DFT results

Calculations on PdCu7 (Fm-3m) with DFT-LDA yield a mean density of states in a window of roughly ±0.4 eV centred on EF of 0.277 states/eV per atom.
With DFT (PBEsol), we obtain for a Se-on-C substitution (Se_C) (next to 6 Ta) in Ta2Nb3C2N3 (P3m1) (1 in 8) a mean density of states in a window of roughly ±0.4 eV centred on EF of 0.396 states/eV per atom.
Calculations on a Te-on-Sb substitution (Te_Sb) in ordered ScAs0.5Sb0.5 (R-3m) (1 in 7) with DFT (PBEsol) yield a mean density of states in a window of roughly ±0.4 eV centred on EF of 0.236 states/eV per atom.
Calculations on an As-on-Sb substitution (As_Sb) (site 2 of 3) in Y6Sb5Se (C2/m) (1 in 15) with r2SCAN meta-GGA yield a mean density of states in a window of roughly ±0.4 eV centred on EF of 0.209 states/eV per atom.
With HSE12s, we obtain for Ti2NiB2 (P4/mbm) a mean density of states in a window of roughly ±0.4 eV centred on EF of 0.338 states/eV per atom.
With HISS, we obtain for WTiSiGe3 (C2) a mean density of states in a window of roughly ±0.4 eV centred on EF of 0.250 states/eV per atom.
With v2-sregTM, we obtain for TiAgCu4 (F-43m) a mean density of states in a window of roughly ±0.4 eV centred on EF of 0.602 states/eV per atom.
With GAM, we obtain for a neutral N vacancy (site 3 of 3) in Nb4VC2N3 (P3m1) (40-atom cell) a mean density of states in a window of roughly ±0.4 eV centred on EF of 0.504 states/eV per atom.
Calculations on a Cd-on-Zn substitution (Cd_Zn) (next to 6 Ag and 4 Zn) in SrAg7Zn5 (C2) (1 in 10) with HSE06 hybrid DFT yield a mean density of states in a window of roughly ±0.4 eV centred on EF of 0.299 states/eV per atom.
Calculations on Au2In (Cmc21) with r2SCAN+SOC yield a mean density of states in a window of roughly ±0.4 eV centred on EF of 0.295 states/eV per atom.
Calculations on rocksalt gallium arsenide (Fm-3m) with DFT (PBEsol) yield a mean density of states in a window of roughly ±0.4 eV centred on EF of 0.501 states/eV per atom.
Calculations on a vanadium-on-Ta substitution in Ta2PdS6 (C2/m) (25% V) with vdW-DF3-opt1 yield a mean density of states in a window of roughly ±0.4 eV centred on EF of 0.181 states/eV per atom.
With DFT (PBEsol), we obtain for a neutral In vacancy (site 2 of 2) in In5Ga3Te8 (I4/mmm) (32-atom cell) a mean density of states in a window of roughly ±0.4 eV centred on EF of 0.378 states/eV per atom.
With optPBE-vdW, we obtain for a neutral Yb vacancy defect (Vac_Yb) in YbBi2O4Cl (P4/mmm) (32-atom cell) a mean density of states in a window of roughly ±0.4 eV centred on EF of 0.714 states/eV per atom.
With r2SCAN meta-GGA, we obtain for ordered LaIn0.2Al0.8 (P4/mmm) a mean density of states in a window of roughly ±0.4 eV centred on EF of 0.464 states/eV per atom.
With OFR2, we obtain for Hf substituting for Ti in TiWRu3Co3 (P-4m2) (1 in 4) a mean density of states in a window of roughly ±0.4 eV centred on EF of 1.103 states/eV per atom.